Calculated properties

| compound | case | method | remark | relative energy with respect to the wurtzite film [meV per formula unit] |
|---|---|---|---|---|
| ZnO in the flat-layer P6_3/mmc-type hexagonal structure (planarity imposed), 25% of cation sites occupied by Cd | clamped to the wurtzite phase's (0001) plane at +3% biaxial strain, one quasi-random Zn36Cd12O48 cell | HSE06 on r2SCAN+rVV10 geometries | not checked against measurements | 136.0 |